First-principles data

Task: estimate the HSE06 on r2SCAN+rVV10 geometries result for 2H-WSe$_2$ (P63/mmc) with 12.5% of the W atoms replaced by V (2.0×10²¹ cm⁻³) (neutral dopants periodically arranged in the layered bulk, cell fixed to the undoped r2SCAN+rVV10 one, spin-orbit interaction omitted) (remark: not checked against measurements; the valence band edge is ill-defined).
Answer: average majority-spin V d-level energy in the conduction band above the valence-band edge 2.00 eV, minimum energy of the spin-majority V d level in the CB, measured from the valence band maximum 1.52 eV, top of the V d level for majority spin inside the conduction band, VBM-referenced 2.61 eV, majority-spin CB V d level occupation 0.0 % and V weight of the majority-spin V d level in the conduction band 46 %

Task: estimate the r2SCAN meta-GGA result for c-Si (Fd-3m) at a substitutional V doping level of 7.7×10²⁰ cm⁻³ (atomic fraction 1.56%) (regularly spaced neutral dopants, constrained to the pristine r2SCAN cell, no SO coupling) (remark: not checked against measurements; its carriers are neither clearly free nor bound; the valence band edge is ill-defined).
Answer: average majority-spin V d-level energy in the conduction band above the valence-band edge 1.34 eV, minimum energy of the spin-majority V d level in the CB, measured from the valence band maximum 1.04 eV, top of the V d level for majority spin inside the conduction band, VBM-referenced 1.73 eV, majority-spin CB V d level occupation 0.0 % and V weight of the majority-spin V d level in the conduction band 45 %